DFT (r2SCAN) run on monoclinic As₂BiSb (Pm) finished: lattice constant a = 4.477 Å, lattice constant b = 4.121 Å, lattice constant c = 6.092 Å
hybrid DFT (HSE06) run on hexagonal B₂Os₃Zr (P6/mmm) (remark: doubtful: it includes the strain energy of another functional's geometry) finished: formation energy = -0.40 eV per atom
DFT (r2SCAN) run on tetragonal Cr₂VW (P4/mmm), Mo atom occupying a W lattice site, 1/8 substitution finished: density of states within about 0.4 eV of the Fermi level = 0.597 states/eV per atom
DFT (PBEsol) run on Nb3Ni5Sb5 (P1), Mn substituting for Nb (site 1 of 2), 1 in 6 finished: net spin moment of the cell = 2.076 μB, largest spin moment on one atom = 3.039 μB
DFT (r2SCAN) run on hexagonal CNbSnTi (P-6m2), neutral vacancy on the C sublattice, 32-atom simulation cell finished: density of states within about 0.4 eV of the Fermi level = 0.565 states/eV per atom
DFT (PBEsol) run on trigonal GaGeY (P3m1) finished: density of states within about 0.2 eV of the Fermi level = 0.139 states/eV per atom, shear modulus (Hill average) = 46.35 GPa, Young's modulus (Hill average) = 115.8 GPa, elastic constant C11 = 159.6 GPa, elastic constant C12 = 61.46 GPa, elastic constant C13 = 51.92 GPa
HSEsol run on rhombohedral PS₃Se₄Y₈ (R-3m), neutral P antisite on the Se site (site 1 of 2), 32-atom simulation cell finished: density of states within about 0.4 eV of the Fermi level = 0.329 states/eV per atom
hybrid DFT (HSE06) run on anatase titanium dioxide (I4₁/amd), Ge atom occupying a Ti lattice site, 1/18 substitution finished: calculated widest gap near the Fermi level = 3.812 eV, calculated gap between filled and empty levels = 3.812 eV; vs experimental value: undoped TiO2 (anatase, I41/amd): band gap = 3.2 eV
PET-OMat-S (machine-learned potential) run on monoclinic ordered Hg₀.₄Zn₀.₆Se (Cm), Fe atom occupying a Zn lattice site (site 1 of 3), 1/9 substitution finished: substitution energy = 1.43 eV
DFT (PBEsol) run on tetragonal Au₂BaInZn(100) surface (I-4m2), d_slab = 6.7 Å finished: surface energy = 0.77 J/m²
DFT (r2SCAN) run on orthorhombic Mg₂O₇SrTi₂ (Imm2), neutral vacancy on the Ti sublattice, 24-atom simulation cell finished: net spin moment of the cell = 4 μB, largest spin moment on one atom = 0.707 μB
hybrid DFT (HSE06) run on monoclinic ordered Hg₀.₂₅Zn₀.₇₅Se₀.₁₂₅S₀.₈₇₅ (Pm), long dopant–dopant distance finished: calculated widest gap near the Fermi level = 2.146 eV, calculated gap between filled and empty levels = 2.146 eV, interaction energy of the pair (negative for attraction) = -0.013 eV
DFT (r2SCAN) run on cubic Au₃NaTe₄Zr (P-43m), neutral Zr antisite on the Na site, 36-atom simulation cell finished: mean outward shift of the defect site's first shell of neighbours = -0.144 Å, largest shift of a host atom = 0.144 Å
HISS run on orthorhombic Rh₆Ti₅V(001) surface (Immm), d_slab = 12.1 Å (remark: doubtful: it includes the strain energy of another functional's geometry) finished: surface energy = 2.50 J/m²
MACE-MPA-0+D3(BJ) (machine-learned potential) run on Ba3Sc4O9 (R-3m) finished: bulk modulus = 126 GPa
GAM run on hexagonal Al₂CGa (P6₃/mmc) finished: density of states within about 0.2 eV of the Fermi level = 0.253 states/eV per atom